First-principles data

Q: What does r2SCAN give for ruthenium (Ru) in Fm-3m (in uniaxial strain normal to (100), lateral lattice held) (remark: not checked against measurements; run without spin, though a magnetic state lies lower at the highest stress; in r2SCAN an instability sets in before the peak)?
A: The theoretical strength in uniaxial strain, taken at the first true-stress peak is 56.8 GPa, the ε_eng at peak tensile stress is 27 % and the ratio of theoretical strength to longitudinal modulus is 0.113.

Task: estimate the RPBE result for titanium aluminide (TiAl) in P4/mmm (L10 structure, in uniaxial strain normal to (110), lateral lattice held) (remark: not checked against measurements; in r2SCAN an instability sets in before the peak).
Answer: theoretical strength in uniaxial strain, taken at the first true-stress peak 18.1 GPa and ε_eng at peak tensile stress 24 %

Q: What does PBEsol give for zinc oxide (ZnO) in P63mc (wurtzite structure, in uniaxial strain normal to (11-20), lateral lattice held) (remark: not checked against measurements; in r2SCAN an instability sets in before the peak)?
A: The theoretical strength in uniaxial strain, taken at the first true-stress peak is 26.3 GPa and the ε_eng at peak tensile stress is 21 %.

Q: What does HSE06 on r²SCAN geometries give for gallium antimonide (GaSb) in F-43m (in uniaxial strain normal to (110), lateral lattice held) (remark: not checked against measurements)?
A: The ideal uniaxial strength at zero transverse strain (estimated at the strain where the r2SCAN stress peaks) is 11.3 GPa.